Computed values

Within r²SCAN, CuW2O6 [P21/c] is found to have an enthalpy of formation of -1.98 eV atom⁻¹. Within diffusion Monte Carlo on cohesion (with LDA's fixed nodes, against r2SCAN), tetragonal Sr4CaO5 [I4/m] is found to have a DMC correction to the cohesive energy of -0.08 eV atom⁻¹. Within r²SCAN, orthorhombic Mn2BiSb [Pmmn] is found to have an incompressibility of 50 GPa. Within GGA-PBEsol, tetragonal SmMoRuSi2 [I-4m2] (remark: 4f moments left out) is found to have a largest local moment of 0.42 μB, a magnetisation μ0M of 0.11 T, an absolute value of the spin polarization at EF of 11 % and a FM stabilisation energy against the most favourable competing order of 8 meV per magnetic atom.